Calculated properties

crystal  symmetry  system  method  remark  result
Al$_{3}$Ti  I4/mmm, #139  random distribution of Ti on the Al sublattice, D022 lattice, 8% of Al sites (6.2 per 100 sites overall), SCF started from a ferromagnetic guess  PBEsol  relaxed without spin  N(E$_{F}$) 0.58 states/(eV atom)
dangling bond on a Ga atom bonded to three As, with F added, near the interface of HfO$_{2}$ on GaAs(110)  -  0.9 Å from interface 1 into the GaAs, whose upper (110) face abuts HfO$_{2}$  r2SCAN  one site in one model; the site was built around H, so may be tight; a lower structure may be missing; the passivant also bonds to other atoms; not checked against measurements  fluorine binding energy (positive when bound, relative to the free atom) for a charge-conserving reaction at q = 0 6.07 eV; binding energy relative to an isolated F atom (positive if bound) with the Fermi level at the valence band maximum of GaAs 5.35 eV; energy cost of removing the bound F as a free atom with E$_{F}$ at mid-gap of GaAs 5.77 eV; binding energy with respect to free atomic fluorine for a Fermi level at the GaAs conduction-band edge (positive means favourable) 6.06 eV
elementary step H$_{2}$O* → OH* + H* on (CH$_{3}$)$_{3}$CN-covered Mo(321) with 3.0 preadsorbed (CH$_{3}$)$_{3}$CN per nm²  -  1.67 nm² surface supercell  rev-vdW-DF2  this method missed its lab check on clean surfaces' barriers; the layer has a lower arrangement that the search missed; counts from the reactant's rearranged layer; the top may be too high, as its layer is in a higher form than the reactant's; the search may have missed a lower arrangement of the layer  E$_{TS}$ − E(separately adsorbed products) 2.11 eV
rutile TiO2  P42/mnm  Ru on Ti's site, net spin 2 μB at charge +2 and 3 μB at charge +1  HISS  depends on the cell's size; the host itself traps this carrier about as well; this method missed its lab check  (+1/+2) thermodynamic transition level above the valence band edge 0.51 eV; (+1/+2) thermodynamic transition level below the conduction band edge 3.65 eV
amorphous InGaZnO4 of low density (5.53 g/cm³)  -  Ga atom (neighbours O at 1.85, 1.87, 1.91, 1.97 and 2.10 Å; nearest metal Zn at 2.71 Å; 2.73 Å from the defect) at interstitial H (charge +1; as a hydroxyl; nearest metals Zn at 2.4 Å, Ga at 2.7 Å, Zn at 2.8 Å, Ga at 2.8 Å and Zn at 2.9 Å)  r2SCAN  not checked against measurements; a learned potential made the glass; without the cell's charged background, about 0.2 eV higher per unit of positive charge; with the core hole its sign may differ  initial-state chemical shift of the Ga 1s binding energy from its mean in the defect-free film 0.22 eV; defect-induced initial-state shift in the Ga 1s binding energy of the same atom 0.57 eV
the reaction Co(iPr-amd)2(g) + 2 SiH4(g) → CoSi2(s) + 2 CH3CH(CH3)NCCH2(g) + 2 CH3CN(g) + C2H4(g) + 7 H2(g)  -  iPr-amd: N,N'-diisopropylacetamidinate  ωB97M(2) with measured sublimation enthalpies and rev-vdW-DF2's formation energy of the solid  the same calculation in ωB97M-V missed its lab check  ΔH$_{r}$ at 298 K 4.40 eV
a-SiC:H with 42 at.% H (modeled as Si$_{40}$C$_{44}$H$_{60}$)  -  reaction Si-C + HCl → Si-Cl + H-C of one molecule with one Si-C bond, scissile Si–C bond of 1.88 Å, picked for low TS energy, attacked Si bound to 3 C and 1 Si, leaving C bound to 2 H and 2 Si at angles of 111°, 111° and 112° to the bond  r2SCAN+rVV10  barely checked against measurements; the glass is a bond-switching model; probably about 0.2 eV too low, to judge by coupled cluster on molecules  transition-state energy relative to the gas-phase molecule and pristine glass 0.68 eV; E$_{a}$ (from the molecule's lowest state next to the bond) 1.02 eV
ScF$_{3}$(100), fivefold site  -  ligand transfer F* + AlCl(CH3)2 → Cl* + AlF(CH3)2, which hands Cl to a top Sc atom (originally bonded to 5 F; already with 2 Cl in place of as many F), surface unit cell of 1.62 nm²  RPBE//r2SCAN+rVV10  not checked against measurements  energy of adsorption before the reaction step (negative if bound) -0.96 eV
OH adsorbed on a (111) iridium surface already carrying 3.1 acetylacetonate groups per square nanometer  -  1.61 nm² cell, acac: acetylacetonate  rev-vdW-DF2  this method missed its lab check on clean surfaces; the layer rearranges into a lower form than its reference; an adsorbed state may be short-lived; the layer has a lower arrangement that the search missed; the search may have missed a lower arrangement of the layer  E$_{f}$ (vs. H$_{2}$O(g), H$_{2}$(g)) 0.20 eV
MeCpH adsorbed on Rh(100)  -  MeCpH: 1-methylcyclopentadiene  rev-vdW-DF2  -  zero-point energy change on adsorption (ΔZPE) -0.03 eV; net Bader charge of the adsorbate -0.12 e; work function shift on adsorption at 1 adsorbate per 1.16 nm² -0.90 eV; harmonic ν$_{max}$ of the adsorbate 3081 cm-1
the reaction SiHCl3* → SiHCl2* + Cl* on Ni/Si-terminated NiSi(010) (axes b < a < c)  -  -  RPBE//rev-vdW-DF2  -  E$_{TS}$ relative to the gas-phase reactant 0.40 eV
Al$_{3}$Sc  Pm$\bar{3}$m, #221  L1_2 structure, at 2 GPa hydrostatic tension, uniaxial tension along [100], other stresses relaxed, stress and strain measured from the hydrostatically stretched state  r2SCAN  -  lateral strain in the [010] direction at 1% elongation -0.1 %; lateral strain in the [010] direction at 2.5% elongation -0.3 %; lateral strain in the [010] direction at 5% elongation -0.6 %; lateral strain in the [010] direction at 7.5% elongation -0.9 %; lateral strain in the [010] direction at 10% elongation -1.2 %